First-principles data

crystal  case  method  remark  result
SiH3SiH2 on Mo(321) in the presence of preadsorbed acac (1.8 ligands/nm²)  1.67 nm² cell, acac: acetylacetonate  rev-vdW-DF2  an adsorbate has partly split; an adsorbed state may be short-lived; the layer has a lower arrangement that the search missed  net Bader charge of the adsorbate -1.00 e; adsorption-induced work function change 0.24 eV; largest harmonic frequency of the adsorbed species 2068 cm⁻¹
Ir(C2H4)2 adsorbate on Ir(100)  -  rev-vdW-DF2  a bond is so stretched that an adsorbate may be little more than its pieces  net Bader charge of the adsorbate -0.03 e; adsorption-induced work function change at a coverage of one adsorbate per 1.19 nm² -1.05 eV; largest harmonic frequency of the adsorbed species 3103 cm⁻¹
BF3 on GaN(0001) where each top Ga atom carries either NH2 (three in four) or NH3 (one in four)  coverage 0.95 per nm², intact  r²SCAN+rVV10  the slab has an unscreened polarization field  net Bader charge of the adsorbate -0.11 e; vacuum-level change caused by the adsorbate 1.12 eV
SiH2I adsorbed on Si-terminated tetragonal WSi2(112) precovered with 4.0 N(CH3)2 per nm²  1.24 nm² cell  rev-vdW-DF2  -  net Bader charge of the adsorbate -0.19 e; adsorption-induced work function change 0.49 eV; largest harmonic frequency of the adsorbed species 2197 cm⁻¹
cyclo[CCCHCHCHCH] adsorbed on Ru/Si-terminated CsCl-type RuSi(110) precovered with 12.3 Si per nm²  0.97 nm² cell  rev-vdW-DF2  -  net Bader charge of the adsorbate -1.37 e; adsorption-induced work function change -0.38 eV; largest harmonic frequency of the adsorbed species 3095 cm⁻¹
AlI4 adsorbed on Al-terminated D023-ZrAl3(110)  -  rev-vdW-DF2  some starts fell apart, so it may be short-lived  net Bader charge of the adsorbate -0.77 e; adsorption-induced work function change at a coverage of one adsorbate per 1.47 nm² 0.41 eV; largest harmonic frequency of the adsorbed species 365 cm⁻¹
SiH3SiH2SiH2 adsorbed on Si-terminated tetragonal MoSi2(112) precovered with 9.7 CO per nm²  1.24 nm² cell  rev-vdW-DF2  the surface itself rearranges; the layer rearranges into a lower form than its reference; an adsorbed state may be short-lived; the layer has a lower arrangement that the search missed; may include a further rebuilding of the surface  net Bader charge of the adsorbate 0.33 e; adsorption-induced work function change 0.08 eV; largest harmonic frequency of the adsorbed species 2178 cm⁻¹
Ru(C6H6)(chd) adsorbed on Ru(10-15) precovered with 1.2 chd per nm²  1.69 nm² cell, chd: 1,3-cyclohexadiene  rev-vdW-DF2  an adsorbate's ring lies on the surface, and has nearly left its metal  net Bader charge of the adsorbate -0.46 e; adsorption-induced work function change -0.65 eV; largest harmonic frequency of the adsorbed species 3090 cm⁻¹
SiH2I on Si-terminated NbSi2(10-12) with 7.8 preadsorbed CH3 per nm²  1.53 nm² cell  rev-vdW-DF2  the surface itself rearranges; an adsorbed state may be short-lived; may include a further rebuilding of the surface  net Bader charge of the adsorbate -0.52 e; adsorption-induced work function change 0.44 eV; largest harmonic frequency of the adsorbed species 2015 cm⁻¹